Compound	Case	Functional	Result
TiN	in the unit cell of InN	PET-OMat-S (machine-learned potential)	single-crystal elastic constant C11 28.80 GPa; single-crystal elastic constant C12 47.73 GPa; single-crystal elastic constant C44 109.5 GPa
MoTe2	sheet, +0.5% biaxial strain in its plane	GGA-PBE	computed smallest direct gap 1.016 eV